First-principles data

## InCdMgY (space group Pmmm)
r²SCAN results
calculated Eg: 0.00 eV